Calculated properties

formula & system & functional & remark & result \\
\hline
single water molecule incorporated molecularly or as two hydroxyl groups in amorphous InGaZnO4 with a low density of 5.24 g cm⁻³ & Fermi level at the conduction band minimum, against water vapour & DD-PBE0 & a learned potential made the glass; not checked against measurements, and a related check on crystals missed; without dispersion & standard deviation over sites beside voids of the formation energy (charge 0, as two hydroxyls) 0.21 eV; standard deviation over sites beside voids of the formation energy (charge 0, as a whole molecule) 0.23 eV \\
water interstitial (H2O or 2 OH) in amorphous In-Ga-Zn oxide of atomic ratio In:Ga:Zn = 2:1:2 & Fermi level at the conduction band minimum, against water vapour & HSE06 (relaxed in HSE06) & a learned potential made the glass; not checked against measurements, and a related check on crystals missed; without dispersion & standard deviation over sites beside voids of the formation energy (charge 0, as two hydroxyls) 0.37 eV; standard deviation over sites beside voids of the formation energy (charge 0, as a whole molecule) 0.26 eV \\
N2 as a molecular interstitial in an amorphous oxide with cation composition In:Ga = 1:5 & electron chemical potential at the CBM, N2 gas reservoir & DD-PBE0 & a learned potential made the glass; not checked against measurements; without dispersion & σ(E_f) across void-adjacent sites for q = 0 0.36 eV \\
an interstitial O2 molecule in amorphous In-Ga oxide (In:Ga = 1:2) & Fermi level at the conduction band minimum, against O2 gas & HSE06 (relaxed in HSE06) & a learned potential made the glass; not checked against measurements, and a related check on crystals missed; without dispersion & σ(E_f) across void-adjacent sites for q = 0 0.34 eV; σ(E_f) across void-adjacent sites for q = -1 0.23 eV; σ(E_f) across void-adjacent sites for q = -2 0.31 eV \\
water interstitial (H2O or 2 OH) in amorphous In-Ga-Zn oxide of atomic ratio In:Ga:Zn = 1:1:4 & Fermi level at the conduction band minimum, against water vapour & HSE06 (relaxed in HSE06) & a learned potential made the glass; not checked against measurements, and a related check on crystals missed; without dispersion & standard deviation over sites beside voids of the formation energy (charge 0, as two hydroxyls) 0.15 eV; standard deviation over sites beside voids of the formation energy (charge 0, as a whole molecule) 0.56 eV \\
an interstitial O2 molecule in amorphous In2O3 & Fermi level at the conduction band minimum, against O2 gas & HISS & a learned potential made the glass; not checked against measurements, and a related check on crystals missed; without dispersion & σ(E_f) across void-adjacent sites for q = 0 0.24 eV; σ(E_f) across void-adjacent sites for q = -1 0.52 eV; σ(E_f) across void-adjacent sites for q = -2 0.62 eV \\
an interstitial H2 molecule in amorphous In-Ga-Zn oxide (In:Ga:Zn = 3:2:1) & Fermi level at the conduction band minimum, against H2 gas & DD-PBE0 & a learned potential made the glass; not checked against measurements & site-to-site standard deviation of the formation energy E_f of undissociated H2 beside voids (charge 0) 0.12 eV \\
one added water molecule (whole or as two hydroxyls) in amorphous In-Ga-Zn oxide (In:Ga:Zn = 4:1:1) & Fermi level at the conduction band minimum, against water vapour & HISS & a learned potential made the glass; not checked against measurements, and a related check on crystals missed; without dispersion & standard deviation over sites beside voids of the formation energy (charge 0, as two hydroxyls) 0.57 eV; standard deviation over sites beside voids of the formation energy (charge 0, as a whole molecule) 0.31 eV \\
one added water molecule (whole or as two hydroxyls) in amorphous In-Zn oxide (In:Zn = 1:3) & Fermi level at the conduction band minimum, against water vapour & HISS & a learned potential made the glass; not checked against measurements, and a related check on crystals missed; without dispersion; the sites that gave a value needn't be typical & standard deviation over sites beside voids of the formation energy (charge 0, as a whole molecule) 0.35 eV \\
O2 as a molecular interstitial in an amorphous oxide with cation composition In:Zn = 2:1 & electron chemical potential at the CBM, O2 gas reservoir & DD-PBE0 & a learned potential made the glass; not checked against measurements, and a related check on crystals missed; without dispersion & σ(E_f) across void-adjacent sites for q = 0 0.41 eV; σ(E_f) across void-adjacent sites for q = -1 0.43 eV; σ(E_f) across void-adjacent sites for q = -2 0.47 eV \\
one added water molecule (whole or as two hydroxyls) in amorphous In-Zn oxide (In:Zn = 1:1) & Fermi level at the conduction band minimum, against water vapour & HSE06 & a learned potential made the glass; not checked against measurements, and a related check on crystals missed; without dispersion & standard deviation over sites beside voids of the formation energy (charge 0, as two hydroxyls) 0.33 eV; standard deviation over sites beside voids of the formation energy (charge 0, as a whole molecule) 0.33 eV \\
an interstitial O2 molecule in amorphous Ga-Zn oxide (Ga:Zn = 1:5) & Fermi level at the conduction band minimum, against O2 gas & HSE06 & a learned potential made the glass; not checked against measurements, and a related check on crystals missed; without dispersion & σ(E_f) across void-adjacent sites for q = 0 0.33 eV; σ(E_f) across void-adjacent sites for q = -1 0.40 eV; σ(E_f) across void-adjacent sites for q = -2 0.36 eV \\
one added water molecule (whole or as two hydroxyls) in amorphous In-Ga-Zn oxide (In:Ga:Zn = 5:1:6) & Fermi level at the conduction band minimum, against water vapour & r2SCAN & a learned potential made the glass; not checked against measurements, and a related check on crystals missed; without dispersion & standard deviation over sites beside voids of the formation energy (charge 0, as two hydroxyls) 0.30 eV; standard deviation over sites beside voids of the formation energy (charge 0, as a whole molecule) 0.36 eV \\
N2 as a molecular interstitial in an amorphous oxide with cation composition In:Zn = 1:5 & electron chemical potential at the CBM, N2 gas reservoir & HSE06 (relaxed in HSE06) & a learned potential made the glass; not checked against measurements; without dispersion & σ(E_f) across void-adjacent sites for q = 0 0.44 eV \\
one added water molecule (whole or as two hydroxyls) in amorphous In-Ga oxide (In:Ga = 3:1) & Fermi level at the conduction band minimum, against water vapour & HSE06 & a learned potential made the glass; not checked against measurements, and a related check on crystals missed; without dispersion & standard deviation over sites beside voids of the formation energy (charge 0, as two hydroxyls) 0.32 eV; standard deviation over sites beside voids of the formation energy (charge 0, as a whole molecule) 0.26 eV \\
water interstitial (H2O or 2 OH) in amorphous In-Ga-Zn oxide of atomic ratio In:Ga:Zn = 10:1:1 & Fermi level at the conduction band minimum, against water vapour & HSE06 (relaxed in HSE06) & a learned potential made the glass; not checked against measurements, and a related check on crystals missed; without dispersion & standard deviation over sites beside voids of the formation energy (charge 0, as two hydroxyls) 0.20 eV; standard deviation over sites beside voids of the formation energy (charge 0, as a whole molecule) 0.40 eV \\